DFT results

Calculations on O₄Rb₂SiZn (I4̄) with r²SCANh yield a calculated minimum direct band gap of 5.42 eV, a D_calc of 4.41 g cm⁻³ and an energy above the convex hull of competing phases of -33 meV/atom.